First-principles data

the gas-phase reaction ScCl3(CO) → ScCl3 + CO was studied in PBE0-D3(BJ), where its r(Sc-C), leaving ligand, reactant geometry equals 2.412 angstrom, its total WMBO to the leaving ligand equals 0.36, its relaxed force constant of the cleaved bond, before cleavage equals 60 N/m, its Bader charge of the leaving ligand in the reactant equals 0.03 e and its electronic dissociation energy to frozen fragments equals 72 kJ/mol.